Simulation summary

r2SCAN+rVV10 gives the band of the Si-Cl stretch of Cl bonded to Si (one mode per cell) at the reacting site after the step AsCl3(g) → AsCl2* + Cl* (at the two atoms of one dimer (bare Si and bare Si)) on Si (001) (2×1 phase, Cl-capped elsewhere) (computational cell 2.4 nm² in area) (remark: the product may have lower forms) an average length of the bonds undergoing the stretching vibration of 2.056 Å and a Cartesian force constant of the bonded pair projected onto the bond axis of 14.9 eV/Å².

rev-vdW-DF2 gives the band of the Si-O stretch of OH bonded to Si (mixed with the motion of the slab's own bonds; the lower in wavenumber of 2 such; one mode per cell) at the reacting site before the step O-H* + SiH2I2 → O-SiH2I* + HI on SiO2 (amorphous, surface OH: 4.1 nm⁻²) (computational cell 1.5 nm² in area) (remark: one small patch, and a learned potential made the glass) an average length of the bonds undergoing the stretching vibration of 1.649 Å.